compound	case	theory	remark	total in-plane IR intensity per cell (both components added) [km/mol]
a-SiO2 terminated by OH at an areal density of 4.1 nm⁻²	band of the symmetric Si-O stretch of O bonded to C and Si (mixed with the symmetric Si-O stretch of O bonded to two Si; motion of the slab's own bonds; one mode per cell) at the reacting site after the step O-H* + Si(nPr)(OMe)3 → O-Si(OMe)3* + C3H8, A_cell = 1.5 nm²	PBEsol	not checked against measurements; one small patch, and a learned potential made the glass; the product may have lower forms; less sure, as it couples to atoms that were held; rough, from few k-points	150